H2O adsorbed on a full inhibitor layer of trimethoxy(propyl)silane (bound by Si(nPr)(OMe)3 + H* → SiC5H13O2* + CH4O; 1.8 per nm²) on TiN(111) surface with a full O monolayer at bulk-continuation N sites, one in three O present as O-H (1.62 nm² periodic slab model) was studied in transition-state theory on r2SCAN+rVV10 (remark: this method missed its lab check on layers' densities and losses), where its Arrhenius activation energy of molecular desorption at 250 °C equals 0.58 eV, its log10(ν_des / s⁻¹) for desorption of the intact molecule at 250 °C equals 15.4, its log10(k_des/s⁻¹) for molecular desorption at 150 °C equals 8.5, its log10(k_des/s⁻¹) for molecular desorption at 250 °C equals 9.8, its log10(k_des/s⁻¹) for molecular desorption at 350 °C equals 10.7 and its log10(k_des/s⁻¹) for molecular desorption at 450 °C equals 11.3.
Within transition-state theory on r2SCAN+rVV10, tetrakis(ethylmethylamido)hafnium adsorbed on a full inhibitor layer of ethanol (bound by EtOH + OH* → C2H5O* + H2O; 5.9 per nm²) on OH-terminated amorphous HfO2 (6.7 OH nm⁻²) (1.19 nm² periodic slab model) (remark: not checked against measurements; crowded by its periodic images; one patch of a glass that a learned potential made; with estimated vibrations) is found to have an Arrhenius activation energy of molecular desorption at 250 °C of 0.83 eV, a log10(ν_des / s⁻¹) for desorption of the intact molecule at 250 °C of 20.4, a log10(k_des/s⁻¹) for molecular desorption at 150 °C of 10.6 and a log10(k_des/s⁻¹) for molecular desorption at 250 °C of 12.5.
Tetrakis(dimethylamido)hafnium adsorbed on a full inhibitor layer of octylphosphonic acid (bound by OctPO3H2 + OH* → PC8H18O3* + H2O; 4.1 per nm²), less one molecule per cell, on amorphous SiO2 with 4.1 OH per nm² (1.45 nm² cell) was studied in transition-state theory on optB88-vdW//r2SCAN+rVV10 (remark: not checked against measurements; one patch of a glass that a learned potential made; the reference layer relaxed to a lower form; the slab has a lower form; with estimated vibrations), where its Arrhenius activation energy of molecular desorption at 250 °C equals 0.99 eV, its log10(k_des/s⁻¹) for molecular desorption at 150 °C equals 7.2, its log10(k_des/s⁻¹) for molecular desorption at 250 °C equals 9.5 and its log10(k_des/s⁻¹) for molecular desorption at 350 °C equals 11.0.
Tetrakis(dimethylamido)hafnium adsorbed on a full inhibitor layer of (tert-butyl)(dimethylamino)dimethylsilane (bound by SiMe2(tBu)(NMe2) → SiC8H20N* + ½ H2; 2.0 per nm²) on bare W(110) (1.48 nm² cell) was studied in transition-state theory on r2SCAN+rVV10 (remark: not checked against measurements; with estimated vibrations), where its Arrhenius activation energy of molecular desorption at 250 °C equals 0.63 eV, its log10(ν_des / s⁻¹) for desorption of the intact molecule at 250 °C equals 19.1, its log10(k_des/s⁻¹) for molecular desorption at 150 °C equals 11.5 and its log10(k_des/s⁻¹) for molecular desorption at 250 °C equals 13.0.
Within transition-state theory on optB88-vdW//r2SCAN+rVV10, tricarbonyl(trimethylenemethane)ruthenium adsorbed on a full inhibitor layer of (dimethylamino)dimethyl(octyl)silane (bound by SiMe2(nOct)(NMe2) → SiC12H28N* + ½ H2; 1.9 per nm²) on bare (0001) face of ruthenium (1.57 nm² periodic slab model) (remark: not checked against measurements; it binds more strongly between the inhibitors; with estimated vibrations) is found to have an Arrhenius activation energy of molecular desorption at 250 °C of 1.06 eV, a log10(k_des/s⁻¹) for molecular desorption at 150 °C of 4.9, a log10(k_des/s⁻¹) for molecular desorption at 250 °C of 7.3 and a log10(k_des/s⁻¹) for molecular desorption at 350 °C of 9.0.